DFT results

SCAN+rVV10 run on Ga4SeS3 (C2/m), C2/m order with 50% unlike pairs (remark: doubtful: it includes the strain energy of another functional's geometry) finished: total-energy difference E − E(ordered Cm) = -1.439 meV/atom